Calculated properties

crystal & space group & system & method & remark & wire-grid transmittance at 365 nm [%] & film's refractive index n at 365 nm & film's extinction coefficient k at 365 nm \\
\hline
tetragonal Ga$_{4}$BiSb$_{3}$ & I-42m, no. 121 & gap: HSE06, wavelength: 365, period: 100, width: 30, height: 150 & an index that was given by hand & with an index that was given by hand & 58 & 4.01 & 2.48 \\
trigonal CaAl$_{2}$Si$_{2}$ & P-3m1, no. 164 & gap: HSE06, wavelength: 365, period: 100, width: 30, height: 150 & an index that was given by hand & with an index that was given by hand & 58 & 4.02 & 2.49 \\